Computed values

Task: estimate the DFT-r2SCAN result for the Σ59 (7-13)[11-2] symmetric tilt grain boundary in fcc Cu (remark: this method missed its lab check).
Answer: specific grain boundary energy 1.018 J/m^2 and excess volume per area, ΔV/A 0.34 Å

Task: estimate the RPBE result for CSL Σ3 asymmetric tilt grain boundary (22$\bar{1}$)/(001), common axis [1$\bar{1}$0], in fcc aluminum (remark: the same calculation in r2SCAN missed its lab check).
Answer: interfacial energy of the grain boundary 0.339 J/m^2

Task: estimate the DFT-PBEsol result for the MgO (B1) Σ3(77$\bar{5}$)/($\bar{1}$ $\bar{1}$ 11)[1$\bar{1}$0] ATGB (remark: not checked against measurements; a lower structure may exist).
Answer: interfacial energy of the grain boundary 2.417 J/m^2

Task: estimate the DFT-PBEsol result for Sigma-3 (111)[1$\bar{1}$0] symmetric tilt grain boundary in face-centred cubic Ag (remark: the same calculation in r2SCAN missed its lab check; sensitive to the k-points).
Answer: interfacial energy of the grain boundary 0.009 J/m^2

Q: What does DFT-r2SCAN give for the Σ43 (335)[1-10] symmetric tilt grain boundary in bcc Mo (remark: this method missed its lab check)?
A: The specific grain boundary energy is 1.64 J/m^2 and the excess volume per area, ΔV/A is 0.12 Å.

Task: estimate the RPBE result for the Σ83 (119)[1-10] symmetric tilt grain boundary in fluorite NiSi2 (remark: not checked against measurements).
Answer: interfacial energy of the grain boundary 0.766 J/m^2

Q: What does DFT-PBEsol give for the (10-15) twin boundary in WC-type MoP (remark: not checked against measurements; a lower structure may exist)?
A: The interfacial energy of the grain boundary is 1.706 J/m^2.

Task: estimate the DFT-PBEsol result for the Σ33 (225)[1-10] symmetric tilt grain boundary in bcc Ta (remark: the same calculation in r2SCAN missed its lab check; may depend on the cell's size).
Answer: interfacial energy of the grain boundary 1.063 J/m^2